{"compound": "La2Rh5Cu2In", "space_group": "P4/mbm", "method": "r2SCAN", "number of 5d electrons per lanthanum atom in filled states": 2.2, "band center ε_5d − EF of occupied La states [eV]": -2.75, "number of 4f electrons per lanthanum atom in filled states": 0.3, "band center ε_4f − EF of occupied La states [eV]": -1.75, "number of 4d electrons per rhodium atom in filled states": 8.4, "band center ε_4d − EF of occupied Rh states [eV]": -1.93}
{"compound": "monoclinic NiRuAs4", "space_group": "P2/m, monoclinic", "method": "r2SCAN", "number of 4p electrons per arsenic atom in filled states": 3.4, "band center ε_4p − EF of occupied As states [eV]": -3.99}
{"compound": "orthorhombic Sc2Co2Sn", "space_group": "Cmmm, orthorhombic", "method": "r2SCAN", "number of 3d electrons per scandium atom in filled states": 1.9, "band center ε_3d − EF of occupied Sc states [eV]": -2.09, "number of 3d electrons per cobalt atom in filled states": 7.9, "band center ε_3d − EF of occupied Co states [eV]": -2.18, "number of 5s electrons per tin atom in filled states": 1.5, "band center ε_5s − EF of occupied Sn states [eV]": -7.81}
{"compound": "cubic ZrIr", "space_group": "Pm-3m, cubic", "method": "r2SCAN", "number of 4d electrons per zirconium atom in filled states": 3.0, "band center ε_4d − EF of occupied Zr states [eV]": -3.55, "number of 5d electrons per iridium atom in filled states": 8.0, "band center ε_5d − EF of occupied Ir states [eV]": -3.49}
{"compound": "monoclinic C2H2KN5O2", "space_group": "P2_1/c, monoclinic", "method": "r2SCAN+rVV10", "number of 2p electrons per nitrogen atom in filled states": 3.1, "N 2p-band center vs. VBM (occupied states) [eV]": -4.27, "number of 1s electrons per hydrogen atom in filled states": 0.7, "H 1s-band center vs. VBM (occupied states) [eV]": -6.64}
{"compound": "orthorhombic La4Rh3Cu", "space_group": "Pmm2, orthorhombic", "method": "r2SCAN", "number of 5d electrons per lanthanum atom in filled states": 2.1, "band center ε_5d − EF of occupied La states [eV]": -2.18, "number of 4f electrons per lanthanum atom in filled states": 0.2, "band center ε_4f − EF of occupied La states [eV]": -1.87, "number of 4d electrons per rhodium atom in filled states": 8.4, "band center ε_4d − EF of occupied Rh states [eV]": -2.27}
{"compound": "orthorhombic BaZn3Al2", "space_group": "Cmcm, orthorhombic", "method": "r2SCAN", "number of 5p electrons per barium atom in filled states": 6.0, "band center ε_5p − EF of occupied Ba states [eV]": -14.08, "number of 3d electrons per zinc atom in filled states": 10, "band center ε_3d − EF of occupied Zn states [eV]": -7.98, "number of 3p electrons per aluminum atom in filled states": 3.1, "band center ε_3p − EF of occupied Al states [eV]": -3.65}
{"compound": "rhombohedral ZnIn2Ga2", "space_group": "R-3m, rhombohedral", "method": "r2SCAN", "number of 3d electrons per zinc atom in filled states": 10, "band center ε_3d − EF of occupied Zn states [eV]": -7.66, "number of 5s electrons per indium atom in filled states": 1.3, "band center ε_5s − EF of occupied In states [eV]": -4.50, "number of 5p electrons per indium atom in filled states": 1.7, "band center ε_5p − EF of occupied In states [eV]": -4.09}
{"compound": "monoclinic CsC6HO4Cl2·2H2O", "space_group": "P2_1/c, monoclinic", "method": "r2SCAN+rVV10", "number of 5p electrons per cesium atom in filled states": 6.0, "Cs 5p-band center vs. VBM (occupied states) [eV]": -6.78, "number of 1s electrons per hydrogen atom in filled states": 0.4, "H 1s-band center vs. VBM (occupied states) [eV]": -8.06, "number of 2p electrons per carbon atom in filled states": 2.2, "C 2p-band center vs. VBM (occupied states) [eV]": -5.95}
{"compound": "monoclinic Sr2CuGe", "space_group": "P2_1/m, monoclinic", "method": "r2SCAN", "number of 3d electrons per copper atom in filled states": 9.8, "band center ε_3d − EF of occupied Cu states [eV]": -2.92, "number of 4s electrons per germanium atom in filled states": 1.7, "band center ε_4s − EF of occupied Ge states [eV]": -8.15, "number of 4p electrons per germanium atom in filled states": 4.1, "band center ε_4p − EF of occupied Ge states [eV]": -1.78}
{"compound": "orthorhombic Sr2InGeSe5", "space_group": "Cmc2_1, orthorhombic", "method": "r2SCAN+rVV10", "number of 4p electrons per selenium atom in filled states": 4.8, "band center ε_4p − EF of occupied Se states [eV]": -3.38}
{"compound": "triclinic Co2Ni5Ir2", "space_group": "P-1, triclinic", "method": "r2SCAN", "number of 3d electrons per cobalt atom in filled states": 7.7, "band center ε_3d − EF of occupied Co states [eV]": -2.80, "number of 3d electrons per nickel atom in filled states": 8.8, "band center ε_3d − EF of occupied Ni states [eV]": -2.28, "number of 5d electrons per iridium atom in filled states": 8.0, "band center ε_5d − EF of occupied Ir states [eV]": -3.71}
{"compound": "Ba2Pd4Ge3Bi", "space_group": "P-4m2", "method": "r2SCAN", "number of 5p electrons per barium atom in filled states": 6.0, "band center ε_5p − EF of occupied Ba states [eV]": -13.44, "number of 4d electrons per palladium atom in filled states": 9.4, "band center ε_4d − EF of occupied Pd states [eV]": -3.22, "number of 4s electrons per germanium atom in filled states": 1.6, "band center ε_4s − EF of occupied Ge states [eV]": -8.48}
{"compound": "tetragonal LaYCu2O2Se2", "space_group": "P4mm, tetragonal", "method": "r2SCAN", "number of 5d electrons per lanthanum atom in filled states": 1.3, "La 5d-band center vs. VBM (occupied states) [eV]": -4.23, "number of 4f electrons per lanthanum atom in filled states": 0.2, "La 4f-band center vs. VBM (occupied states) [eV]": -3.18, "number of 4d electrons per yttrium atom in filled states": 1.3, "Y 4d-band center vs. VBM (occupied states) [eV]": -4.25}
{"compound": "orthorhombic Ba3AlP3", "space_group": "Pnma, orthorhombic", "method": "r2SCAN+rVV10", "number of 5p electrons per barium atom in filled states": 6.0, "Ba 5p-band center vs. VBM (occupied states) [eV]": -12.87, "number of 3p electrons per aluminum atom in filled states": 2.0, "number of 3p electrons per phosphorus atom in filled states": 4.6, "P 3p-band center vs. VBM (occupied states) [eV]": -1.28}
{"compound": "orthorhombic Sc12FeAl3", "space_group": "Cmmm, orthorhombic", "method": "r2SCAN", "number of 3d electrons per scandium atom in filled states": 1.9, "band center ε_3d − EF of occupied Sc states [eV]": -1.14, "number of 3d electrons per iron atom in filled states": 6.5, "band center ε_3d − EF of occupied Fe states [eV]": -2.85, "number of 3p electrons per aluminum atom in filled states": 2.8, "band center ε_3p − EF of occupied Al states [eV]": -1.86}